Calculated properties

Within r2SCAN, Co₂Rh₄Pt₃ (C2/m) is found to have a magnetic moment per atom of 0.8 μB/atom.